{"formula": "CaHO2V", "sg": "I4/mcm, #140", "xc": "DFT-HSE06", "net magnetization [μ_B/atom]": 0.00}
{"formula": "N2TiV", "sg": "I4_1/amd, #141", "xc": "DFT-r2SCAN", "ρ_calc [g/cc]": 5.67, "formation energy with respect to competing phases [meV per atom]": 27, "cohesive energy of the solid [eV atom⁻¹]": 6.36, "electronic DOS g(EF) [per eV per atom]": 0.18}